Simulation summary

[HSE] AgCuBeGeTe4 (space group I-4): computed band gap = 1.2 eV
[r²SCAN] Cs₂TiW₃O₁₂ (cesium titanium tungsten oxide) (space group R3m), (213̄1) facet: surface energy = 0.7 J/m²
[r²SCAN] ordered Co₃Ge₀.₅Si₀.₅ (space group R3̄m): largest atomic moment = 1.82 μB, magnetisation = 1.16 T, size of the spin polarisation at Fermi level = 53 %, lead of parallel spins over the best other order = 124 meV per magnetic atom
[HSE] CuGe₂N₃ (space group Cmc2₁): computed least direct gap = 1.63 eV, computed band gap with spin-orbit coupling = 1.42 eV